Task: estimate the AM05 result for a neutral In vacancy defect (site 2 of 5) in Ga2In5P3As4 (space group Cm, monoclinic) (42-atom supercell, referenced to the pure elements) (remark: doubtful: it includes the strain energy of another functional's geometry).
Answer: formation enthalpy 3.06 eV

Q: What does N12 give for P incorporated on the S sublattice (site 4 of 6) in Sn4ZrS6Se4 (space group P3m1, trigonal) (sublattice concentration 1/18) (remark: doubtful: it includes the strain energy of another functional's geometry)?
A: The substitutional energy is 2.07 eV.

Task: estimate the DFT-HSE06 result for a (110) slab of TaCs2Br6 (space group Fm-3m, cubic) (t_film = 3.8 Å).
Answer: calculated E_gap 0.00 eV

Q: What does PBEsol+DMFT give for Mo substituting for Fe in FeIr3 (space group Pm-3m) (11.1% Mo)?
A: The largest persistent d-electron local moment in the paramagnet is 1.221 μ_B and the largest instantaneous d-electron local moment is 2.182 μ_B.